Crystal  Case  Functional  Remark  Result
α-cristobalite SiO2(101) with 4.9 Si-H per nm²  etch step (*O)3SiH + HF(g) + HF(g) → (*O)3SiF + HF(g) + H2(g) (HF replacing H, with a second HF as the proton's relay), 1.63 nm² cell  HSE06-D3(BJ)//r2SCAN+rVV10 with a ωB97M-V cluster correction  r2SCAN+rVV10 missed its lab check on barriers  activation energy from the adsorbed state 1.63 eV; transition-state energy minus the sum of the isolated reactant energies 1.00 eV; reverse activation barrier with respect to the adsorbed final state 2.72 eV
Si(100)-(2×1), with one H on each dimer atom  reaction Si-H* + B2H6 → Si-B2H5* + H2, 1.18 nm² cell  ωB97M-V//r2SCAN+rVV10  r2SCAN+rVV10 missed its lab check on barriers; a lower path may exist; other bonds change too  activation barrier from the adsorbed state 1.82 eV; transition-state level, with the zero of energy at the separated reactants 1.56 eV